Within GGA-PBEsol, ScIn$_{3}$Ga$_{2}$N$_{6}$ in P3m1, trigonal (remark: without LO-TO splitting) is found to have a maximum zone-center phonon frequency (no LO-TO splitting) of 677 cm-1.
Within PET-OMAD-S (machine-learned potential), CaZn$_{4}$S$_{5}$ in I-4m2, tetragonal is found to have an E$_{form}$ of -1.00 eV per atom.
TaCo2 in P-1 was studied in SevenNet-0 (machine-learned potential), where its maximum phonon frequency at Γ (simulation cell) equals 217.7 cm-1.
Within GGA-PBEsol, CuPSe in Pnma, orthorhombic is found to have a near-Fermi-level density of states (DOS, window half-width ≈ 0.4 eV) of 0.215 states/eV per atom.
Within r2SCAN+SOC, Ti2TaV3C4 in C2 is found to have a near-Fermi-level density of states (DOS, window half-width ≈ 0.4 eV) of 0.426 states/eV per atom and a TiTa$_{2}$C$_{2}$–TiV$_{2}$C$_{2}$ mixing energy (Immm endmembers as reference) of 18.47 meV atom⁻¹.
Within HSE06+BSE, Ca$_{2}$SnF$_{8}$ in C2/m, monoclinic (+2.25% shear deformation between [010] and [001]) is found to have a ground-state direct-exciton binding energy of 1.657 eV, an energy of the first bright exciton of 5.561 eV and an index of refraction n at a wavelength of 589 nm accounting for electron-hole attraction of 1.533.
Within GGA-PBEsol, Cs$_{2}$WO$_{2}$S$_{2}$ in C2/c, monoclinic (-2.25% (001) biaxial strain, out-of-plane dimension fixed) is found to have a calculated E$_{gap}$ of 2.68 eV.
Ge$_{3}$Si$_{5}$ in R3m, rhombohedral (under uniaxial strain of +1.6% in the [0001] direction, other dimensions fixed) was studied in HSE06 hybrid DFT, where its lowest zone-center optical phonon frequency (negative if imaginary) equals 65.70 cm-1.